Simulation summary

Within r²SCAN with HSE06 band edges, Zn-site K in wurtzite zinc(II) oxide (remark: a further charge may be stable; this method missed its lab check) is found to have a highest stable charge of 0.00 e and a lowest stable charge of -1 e.